Simulation summary

Formula; Space group; Case; Functional; Remark; ΔH_f [eV/atom]
Nb3VTe8; R-3m; 2D slab, 1-layer; HSE06+D3(BJ); "not the ground state; doubtful: it includes the strain energy of another functional's geometry"; -0.27
Fe2CoNi3; Cmmm; -; HSE06 hybrid DFT; doubtful: it includes the strain energy of another functional's geometry; -0.23
HfSSe; Cm; 2D slab, 1-layer; rVV10; -; -1.39
Ni4CuAl3; P4/mmm; -; mBEEF; doubtful: it includes the strain energy of another functional's geometry; -0.59